crystal  symmetry  system  functional  remark  result  experiment
HfNb2TiO8  Cmm2  -  r²SCAN  doubtful: it includes the strain energy of another functional's geometry  ΔH_f -3.10 eV per atom  -
H2CdO2  P-3m1  Ag substituting for Cd, 16.7% Ag  HSE06@PBE  -  calculated HOMO-LUMO gap 2.011 eV; total spin moment per cell 1 μ_B; highest spin magnetic moment among all atomic sites 0.453 μ_B  -
GeSi9  R3m  Bi_Ge, 1 of 4 replaced  r²SCAN  -  lattice constant a 3.884 Å; lattice constant c 47.43 Å; average nearest-neighbor distance at the 4-coordinate dopant site 2.620 Å; ΔV_atom/V_atom 1.481 %  -
In5PAs4  R3m  -  PET-OMat-S (machine-learned potential)  -  lowest ω_opt(Γ) (< 0 if imaginary) 32.04 cm^-1  -
monoclinic hafnium dioxide  -  (010)-oriented surface, 10.3 Å slab  CHGNet 0.3.0 (machine-learned potential)  -  surface energy γ 1.84 J/m²  -
Nb3VC2N2  P-6m2  (11-20) surface, 5.4 Å film  PET-MAD-S 1.6 (machine-learned potential)  -  surface energy γ 1.88 J/m²  -
FeB-type titanium monosilicide  Pnma  (001)-oriented surface, 10.0 Å slab  GGA-PBEsol  -  near-Fermi-level density of states (DOS, window half-width ≈ 0.2 eV) 0.868 states/eV per atom  -
B2NP  R3m  -  GGA-PBEsol  -  lattice constant a 2.893 Å; lattice constant c 14.42 Å; theoretical density 3.175 g/cm^3; mean nearest-neighbour distance 1.684 Å; average distance between P and its 4 nearest neighbours 1.875 Å  -
Pt4GeSi3  Pm  -  GGA-PBE  -  ΔH_f -0.61 eV per atom  -
Pt5S2Se8  P1  neutral S vacancy (site 2 of 2), 30-atom cell  rev-vdW-DF2  -  near-Fermi-level density of states (DOS, window half-width ≈ 0.4 eV) 0.279 states/eV per atom  -
TaMoC2  P-6m2  -  rSCAN  -  near-Fermi-level density of states (DOS, window half-width ≈ 0.4 eV) 0.480 states/eV per atom  -
YSc2AlN4  C2/m  (010)-oriented surface, 6.4 Å slab  GGA-PBEsol  -  electron affinity (EA) 1.87 eV  -
Sr2HfRuO6  P4/mmm  -  LDA  -  calculated band gap 0.00 eV  -
Ir3Rh  I4/mmm  (100)-oriented surface, 7.6 Å slab  LDA  -  near-Fermi-level density of states (DOS, window half-width ≈ 0.2 eV) 1.561 states/eV per atom  -
alpha-tantalum metal  -  (110)-oriented surface, 4.6 Å slab  r²SCAN  -  near-Fermi-level density of states (DOS, window half-width ≈ 0.2 eV) 1.423 states/eV per atom  -
CdZnS2  P3m1  -  GGA-PBEsol  -  ΔH_f -0.70 eV per atom  -
fluorite-type titanium dihydride  -  (110)-oriented surface, 13.9 Å slab  LDA  -  near-Fermi-level density of states (DOS, window half-width ≈ 0.2 eV) 0.544 states/eV per atom  -
Bi2O2Se (bismuth oxyselenide)  I4/mmm  (101)-oriented surface, 11.2 Å slab  HSE06@PBE  -  calculated band gap 2.06 eV  -
SiGe3  P3m1  (11-20) surface, 8.0 Å film, hydrogen-capped  GGA-PBEsol  -  surface energy referenced to the bulk and molecular H2 0.198 J/m²  -
Y3ScCu4  Im-3m  Y_Cu[0], 32-atom supercell, referenced to the pure elements  r²SCAN  -  defect formation enthalpy ΔH_f 2.22 eV  -
ScGa2AlN4  P-42m  neutral Al-on-Ga antisite, 32-atom cell, from the pure elements  GGA-PBE  -  defect formation enthalpy ΔH_f -1.78 eV  -
Mo3VS8  Imm2  W_Mo (site 2 of 2), 1 of 6 replaced  GFN1-xTB (tight binding)  -  near-Fermi-level density of states (DOS, window half-width ≈ 0.4 eV) 0.385 states/eV per atom  -
SnMgO2  Aem2  sheet, 2 layers  rev-vdW-DF2  -  calculated min. direct gap 1.986 eV  -
CdIn2Se4 (cadmium indium selenide)  I-42m  (101)-oriented surface, 15.5 Å slab  HSE06@PBE  -  ionization potential (IP) 6.28 eV  -
Hf3Nb5N8  Pmm2  C_N (site 2 of 4), 1 of 16 replaced  r²SCAN  doubtful: it includes the strain energy of another functional's geometry  substitutional energy 1.48 eV  -
Ni2GeSi  Pmm2  (110) surface, 4.6 Å film  RPBE  doubtful: it includes the strain energy of another functional's geometry  surface energy γ 0.63 J/m²  -
Ba2GeSi  Amm2  Ge_Si[0], periodic cell with 28 atoms  GGA-PBEsol  -  near-Fermi-level density of states (DOS, window half-width ≈ 0.4 eV) 0.440 states/eV per atom  -
zinc-blende titanium monocarbide  F-43m  (110)-oriented surface, 8.3 Å slab  GGA-PBEsol  -  ionization potential (IP) 3.47 eV  -
B2 HfRu  Pm-3m  -  GGA-PBEsol  -  near-Fermi-level density of states (DOS, window half-width ≈ 0.2 eV) 0.228 states/eV per atom; average band velocity magnitude at E_F 7.347 10⁵ m/s  -
rock-salt silver(I) chloride  -  (001)-oriented surface, 5.4 Å slab  r²SCAN  -  ionization potential (IP) 5.90 eV  AgCl (Fm-3m): ionisation energy = 7.55 eV (UPS)
SnGeO4  I4_1md  -  HSE  -  calculated min. direct gap 2.526 eV  -
W5Mo2  C2/m  (110)-oriented surface, 4.3 Å slab  GGA-PBEsol  -  surface energy γ 3.56 J/m²  -